When the intermediate in the aqueous cleavage of the Si-C bond of SiF3-CH3 (a cluster model of a low-k organosilicate) by HF with H3O⁺ (3 further explicit waters, etchant at 1 mol/L, its parts already together, associative path; at this point: adduct) is calculated with B3LYP-D4/C-PCM, the Si-C distance (bond to the leaving group) is 1.850 Å.